Computed values

amorphous 1:3:6 indium-gallium-zinc oxide, Zn atom (bonded to 4 O; 3.75 Å from the defect) at an O vacancy (charge 0; the missing O was bonded to 2 Ga and 1 Zn; nearest metals Ga at 1.0 Å, Ga at 2.0 Å, Zn at 2.4 Å, Zn at 3.1 Å and Zn at 3.6 Å); r2SCAN meta-GGA (remark: such values missed their lab check; a learned potential made the glass); ⁶⁷Zn quadrupole coupling constant (C_Q) 18.1 MHz; asymmetry parameter η of the electric field gradient tensor 0.24
amorphous 2:1:3 indium-gallium-zinc oxide, Zn atom (bonded to 4 O; 3.91 Å from the defect) at an O vacancy (charge 0; the missing O was bonded to 3 In and 1 Zn; nearest metals In at 1.9 Å, Zn at 2.3 Å, In at 2.4 Å, In at 2.5 Å and Zn at 2.8 Å); r2SCAN meta-GGA (remark: such values missed their lab check; a learned potential made the glass; it may ionize in a larger cell); ⁶⁷Zn quadrupole coupling constant (C_Q) -16.5 MHz; asymmetry parameter η of the electric field gradient tensor 0.74
amorphous oxide of In and Zn in the atomic ratio 1:5, Zn atom (neighbours O at 1.90, 1.91 and 2.00 Å; nearest metal Zn at 3.03 Å; 2.76 Å from the defect) at an O vacancy (charge +2; the missing O was bonded to 3 In and 1 Zn; nearest metals In at 2.3 Å, In at 2.4 Å, In at 2.7 Å, Zn at 2.8 Å and Zn at 3.2 Å); r2SCAN meta-GGA (remark: such values missed their lab check; a learned potential made the glass); ⁶⁷Zn quadrupole coupling constant (C_Q) 47.8 MHz; asymmetry parameter η of the electric field gradient tensor 0.47
amorphous In-Zn oxide (In:Zn = 1:1), Zn atom (bonded to 4 O; 3.52 Å from the defect) at an O vacancy with one H 2.2 Å away (charge -1; as H on metal; the missing O was bonded to 2 In and 1 Zn; the metals nearest to the vacant site are Zn at 1.7 Å, In at 1.7 Å, In at 1.9 Å, Zn at 3.1 Å and Zn at 3.5 Å); LAK on r2SCAN geometries (remark: such values missed their lab check; a learned potential made the glass; it may ionize in a larger cell; metals trap two of the electrons, and in HSE06 such forms are almost never as stable as charge +1); ⁶⁷Zn quadrupole coupling constant (C_Q) 44.0 MHz
amorphous oxide of Ga and Zn in the atomic ratio 1:5, Zn atom (bonded to 4 O; 3.90 Å from the defect) at an O vacancy with one H 2.4 Å away (charge -1; as H on metal; the missing O was bonded to 4 Zn; the metals nearest to the vacant site are Zn at 1.6 Å, Zn at 1.6 Å, Zn at 1.8 Å, Zn at 2.3 Å and Zn at 3.2 Å); HSE06 on r2SCAN geometries (remark: such values missed their lab check; a learned potential made the glass; the structure isn't a minimum in HSE06; it may ionize in a larger cell; metals trap two of the electrons, and in HSE06 such forms are almost never as stable as charge +1); ⁶⁷Zn quadrupole coupling constant (C_Q) -14.8 MHz
amorphous oxide of In and Zn in the atomic ratio 1:2, Zn atom (bonded to 3 O; 3.99 Å from the defect) at an O vacancy with one H 2.6 Å away (charge -1; as H on metal; the missing O was bonded to 2 In and 1 Zn; the metals nearest to the vacant site are Zn at 1.7 Å, In at 1.7 Å, In at 1.9 Å, In at 3.2 Å and Zn at 3.7 Å); HSE06 on r2SCAN geometries (remark: such values missed their lab check; a learned potential made the glass; metals trap two of the electrons, and in HSE06 such forms are almost never as stable as charge +1); ⁶⁷Zn quadrupole coupling constant (C_Q) 49.5 MHz
amorphous 5:1:6 indium-gallium-zinc oxide, Zn atom (neighbours O at 1.93, 1.95 and 1.96 Å; H at 1.73 Å; nearest metal Zn at 3.00 Å; 1.73 Å from the defect) at an O vacancy holding one H (charge -1; as H on metal; the missing O was bonded to 2 In and 2 Zn; nearest metals Zn at 2.0 Å, In at 2.0 Å, Zn at 2.2 Å, In at 2.4 Å and Zn at 3.1 Å); HSE06 on r2SCAN geometries (remark: such values missed their lab check; a learned potential made the glass; it may ionize in a larger cell; metals trap two of the electrons, and in HSE06 such forms are almost never as stable as charge +1); ⁶⁷Zn quadrupole coupling constant (C_Q) 20.1 MHz; asymmetry parameter η of the electric field gradient tensor 0.10
amorphous oxide of Ga and Zn in the atomic ratio 1:1, Zn atom (bonded to 4 O; to 5 O without the defect; 2.85 Å from the defect) at an O vacancy (charge +2; the missing O was bonded to 1 Ga and 3 Zn; nearest metals Ga at 2.2 Å, Zn at 2.7 Å, Zn at 2.8 Å, Zn at 2.8 Å and Zn at 3.1 Å); HSE06 on r2SCAN geometries (remark: such values missed their lab check; a learned potential made the glass; includes a lasting rearrangement of the glass); ⁶⁷Zn quadrupole coupling constant (C_Q) -28.3 MHz
amorphous oxide of Ga and Zn in the atomic ratio 2:1, Zn atom (bonded to 4 O at 1.90 to 2.09 Å), defect-free, melt-quenched sample 8; HSE06 on r2SCAN geometries (remark: such values missed their lab check; a learned potential made the glass); ⁶⁷Zn quadrupole coupling constant (C_Q) 25.8 MHz
amorphous 2:3:1 indium-gallium-zinc oxide, Zn atom (bonded to 5 O; 2.96 Å from the defect) at interstitial H (charge +1; as a hydroxyl; nearest metals Ga at 2.3 Å, Ga at 2.5 Å, Ga at 2.5 Å, Ga at 2.9 Å and Zn at 3.0 Å); LAK on r2SCAN geometries (remark: such values missed their lab check; a learned potential made the glass; includes a lasting rearrangement of the glass); ⁶⁷Zn quadrupole coupling constant (C_Q) -23.0 MHz
amorphous oxide of In and Zn in the atomic ratio 1:3, Zn atom (bonded to 4 O; 3.04 Å from the defect) at an O vacancy holding one H (charge -1; as H on metal; the missing O was bonded to 2 In and 2 Zn; nearest metals Zn at 2.1 Å, In at 2.2 Å, In at 2.3 Å, Zn at 2.8 Å and Zn at 3.0 Å); LAK on r2SCAN geometries (remark: such values missed their lab check; a learned potential made the glass; it may ionize in a larger cell; metals trap two of the electrons, and in HSE06 such forms are almost never as stable as charge +1); ⁶⁷Zn quadrupole coupling constant (C_Q) 22.8 MHz
amorphous 3:2:1 indium-gallium-zinc oxide, Zn atom (bonded to 4 O at 1.95 to 1.97 Å), defect-free, melt-quenched sample 3; HSE06 on r2SCAN geometries (remark: such values missed their lab check; a learned potential made the glass; the sign means little, as η is near 1); ⁶⁷Zn quadrupole coupling constant (C_Q) -9.9 MHz
amorphous In-Ga-Zn oxide (In:Ga:Zn = 1:3:2), Zn atom (bonded to 4 O; 3.81 Å from the defect) (the higher in coupling of 2 such) at an O vacancy (charge 0; the missing O was bonded to 2 Ga and 1 Zn; nearest metals Ga at 1.5 Å, Ga at 1.6 Å, Zn at 1.9 Å, Ga at 3.5 Å and Zn at 3.5 Å); r2SCAN meta-GGA (remark: such values missed their lab check; a learned potential made the glass); ⁶⁷Zn quadrupole coupling constant (C_Q) 22.0 MHz; asymmetry parameter η of the electric field gradient tensor 0.71
amorphous 1:1:2 indium-gallium-zinc oxide, Zn atom (bonded to 4 O; 3.86 Å from the defect) at an O vacancy holding one H (charge -1; as H on metal; the missing O was bonded to 2 In and 2 Zn; nearest metals Zn at 1.9 Å, In at 2.1 Å, Zn at 2.7 Å, In at 3.0 Å and Ga at 3.2 Å); r2SCAN meta-GGA (remark: such values missed their lab check; a learned potential made the glass; metals trap two of the electrons, and in HSE06 such forms are almost never as stable as charge +1); ⁶⁷Zn quadrupole coupling constant (C_Q) 43.1 MHz; asymmetry parameter η of the electric field gradient tensor 0.11
amorphous In-Ga-Zn oxide (In:Ga:Zn = 3:1:2), Zn atom (bonded to 4 O; to 5 O without the defect; 2.47 Å from the defect) at an O vacancy holding two H (charge +2; as one H on metal and a hydroxyl; the missing O was bonded to 4 In; nearest metals In at 2.1 Å, In at 2.3 Å, In at 2.3 Å, In at 2.6 Å and Ga at 3.5 Å); r2SCAN meta-GGA (remark: such values missed their lab check; a learned potential made the glass); ⁶⁷Zn quadrupole coupling constant (C_Q) -21.7 MHz; asymmetry parameter η of the electric field gradient tensor 0.35
amorphous InGaZnO4, Zn atom (bonded to 4 O; 3.39 Å from the defect) at an O vacancy with one H 2.3 Å away (charge +1; as H on metal; the missing O was bonded to 1 In, 1 Ga and 2 Zn; the metals nearest to the vacant site are Ga at 2.0 Å, Zn at 2.2 Å, Zn at 2.4 Å, In at 3.0 Å and Ga at 3.1 Å); HSE06 on r2SCAN geometries (remark: such values missed their lab check; a learned potential made the glass; the sign means little, as η is near 1); ⁶⁷Zn quadrupole coupling constant (C_Q) 28.2 MHz
amorphous 5:1:3 indium-gallium-zinc oxide, Zn atom (bonded to 4 O; 3.43 Å from the defect) at an O vacancy holding two H (charge 0; as two H on metals; the missing O was bonded to 2 In, 1 Ga and 1 Zn; nearest metals Zn at 2.1 Å, Ga at 2.1 Å, In at 2.2 Å, In at 2.3 Å and In at 3.4 Å); r2SCAN meta-GGA (remark: such values missed their lab check; a learned potential made the glass); ⁶⁷Zn quadrupole coupling constant (C_Q) -27.8 MHz; asymmetry parameter η of the electric field gradient tensor 0.48
amorphous 4:1:1 indium-gallium-zinc oxide, Zn atom (bonded to 4 O; 3.87 Å from the defect) at an O vacancy holding one H (charge +1; as H on metal; the missing O was bonded to 2 In, 1 Ga and 1 Zn; nearest metals Ga at 1.6 Å, Zn at 2.1 Å, In at 2.4 Å, In at 2.5 Å and Ga at 3.2 Å); LAK on r2SCAN geometries (remark: such values missed their lab check; a learned potential made the glass); ⁶⁷Zn quadrupole coupling constant (C_Q) -20.7 MHz
amorphous oxide of Ga and Zn in the atomic ratio 1:2, Zn atom (bonded to 3 O; 2.12 Å from the defect) at an O vacancy holding one H (charge +1; as H on metal; the missing O was bonded to 4 Zn; nearest metals Zn at 1.7 Å, Zn at 1.9 Å, Zn at 2.1 Å, Zn at 2.4 Å and Zn at 3.4 Å); HSE06 on r2SCAN geometries (remark: such values missed their lab check; a learned potential made the glass); ⁶⁷Zn quadrupole coupling constant (C_Q) 46.9 MHz
amorphous oxide of In and Zn in the atomic ratio 2:1, Zn atom (bonded to 5 O; 3.87 Å from the defect) at two interstitial H from a split H2 (charge 0; as one H on metal and a hydroxyl; the metals nearest to either H are Zn at 1.6 Å, Zn at 2.4 Å, In at 2.5 Å, Zn at 2.6 Å and In at 2.7 Å); r2SCAN meta-GGA (remark: such values missed their lab check; a learned potential made the glass); ⁶⁷Zn quadrupole coupling constant (C_Q) 16.3 MHz; asymmetry parameter η of the electric field gradient tensor 0.68
amorphous In-Ga-Zn oxide (In:Ga:Zn = 10:1:1), Zn atom (bonded to 4 O at 1.90 to 2.03 Å), defect-free, quenched sample 7; r2SCAN meta-GGA (remark: such values missed their lab check; a learned potential made the glass); ⁶⁷Zn quadrupole coupling constant (C_Q) 13.7 MHz; asymmetry parameter η of the electric field gradient tensor 0.52